First-principles data

r²SCAN+U predicts that Ba2NiRhO6 (space group R-3m) has a magnetic moment per atom of 0.3 μ_B/atom.
r²SCAN+U gives KCoO2 (space group P2_12_12_1, orthorhombic) a magnetic moment per atom of 0.0 μ_B/atom.
DFT-r2SCAN gives CsPbO(CO3) (space group C2, monoclinic) a magnetic moment per atom of 0.0 μ_B/atom.
DFT-r2SCAN predicts that BaRu2P2 (space group I4/mmm, tetragonal) has a magnetic moment per atom of 0.0 μ_B/atom.
DFT-r2SCAN gives gadolinium hexaboride (space group Pm-3m, cubic) a magnetic moment per atom of 0.0 μ_B/atom.
DFT-r2SCAN predicts that Y(BF4)F2 (space group I-4, tetragonal) has a magnetic moment per atom of 0.0 μ_B/atom.
DFT-r2SCAN predicts that Rb2K2RhO4 (space group C2/m) has a magnetic moment per atom of 0.0 μ_B/atom.
DFT-r2SCAN gives AcAl2Sn2 (space group I4/mmm) a magnetic moment per atom of 0.0 μ_B/atom.
r²SCAN+rVV10 gives AuVCl6 (space group P-1, triclinic) a magnetic moment per atom of 0.0 μ_B/atom.
DFT-r2SCAN gives Rb2LaNb2O7Cl (space group P4/mmm, tetragonal) a magnetic moment per atom of 0.0 μ_B/atom.
r²SCAN+U+rVV10 predicts that LiVO2F (space group Cc, monoclinic) has a magnetic moment per atom of 0.2 μ_B/atom.
DFT-r2SCAN gives LiRuO2F2 (space group I4_1md, tetragonal) a magnetic moment per atom of 0.0 μ_B/atom.
DFT-r2SCAN gives Li4BeN2 (space group Cm, monoclinic) a magnetic moment per atom of 0.0 μ_B/atom.
DFT-PBE predicts that V6GaSn (space group F4_132, cubic) has a magnetic moment per atom of 0.0 μ_B/atom.
DFT-r2SCAN predicts that NaFe(SeO3)2 (space group P2_1/c, monoclinic) has a magnetic moment per atom of 0.0 μ_B/atom.
r²SCAN+rVV10 predicts that Tl3AsI6 (space group Fm-3m, cubic) has a magnetic moment per atom of 0.0 μ_B/atom.
PBE0 gives BaThF6 (space group P-6, hexagonal) a magnetic moment per atom of 0.0 μ_B/atom.
r²SCANh gives AlSbTe (space group P31m, trigonal) a magnetic moment per atom of 0.0 μ_B/atom.
DFT-r2SCAN gives Li3Ti4O9 (space group Amm2, orthorhombic) a magnetic moment per atom of 0.0 μ_B/atom.
r²SCAN+U gives Ca3Fe2O5 (space group C2, monoclinic) (remark: the magnetic order is undecided) a magnetic moment per atom of 0.0 μ_B/atom.
DFT-PBE gives NaAsS2 (space group P2_1/c, monoclinic) a magnetic moment per atom of 0.0 μ_B/atom.
DFT-PBE predicts that Y4Ir (space group P4/nbm, tetragonal) has a magnetic moment per atom of 0.0 μ_B/atom.
r²SCAN+D4 gives PoSe2 (space group C2/m, monoclinic) a magnetic moment per atom of 0.0 μ_B/atom.
DFT-r2SCAN gives PTeO3F3 (space group P4_1, tetragonal) a magnetic moment per atom of 0.0 μ_B/atom.